Calculated properties

| Formula | Case | Method | Remark | Result |
|---|---|---|---|---|
| gaseous F3NO | name: trifluoramine oxide | ωB97M-V//ωB97X-D3(BJ) | - | F 2p share of the extra electron's orbital in the relaxed anion 74 %; N 2s share of the extra electron's orbital in the relaxed anion 15 %; N 2p share of the extra electron's orbital in the relaxed anion 8 %; root-mean-square radius of the extra electron's orbital in the relaxed anion 1.6 Å |
| low quartz (silica) | Va(Si)-Va(O) associate, spin magnetic moments of 1 and 0 μB in charge states +1 and 0, respectively | r²SCAN | one charge is never the lowest (negative U) | mass-weighted displacement ΔQ between the charge states (+1/0) 3.09 amu^½ Å; largest displacement of an atom between the charge states (+1/0) 0.28 Å |